Simulation summary

the reaction CO* → C* + O* on Al/Co-terminated CoAl(110) precovered with 6.6 AlCl per nm², 0.91 nm² cell
functional: rev-vdW-DF2
remark: this method missed its lab check on clean surfaces' barriers
energy barrier for the surface reaction from the adsorbed initial state: 2.11 eV
E_a,rev (from separately adsorbed products): 1.57 eV
ΔE_a,app (covered − clean), with gas-phase reference states: 0.28 eV

adsorbed SiCl3F on Ni–Si-terminated NiSi(010) (lattice constants ordered b < a < c)
functional: optB88-vdW//rev-vdW-DF2
remark: the same calculation in rev-vdW-DF2 missed its lab check
adsorption energy ΔE_ads (exothermic negative): -0.48 eV
formation energy (gas-phase reference states: HF, SiH4, HCl, H2): -4.25 eV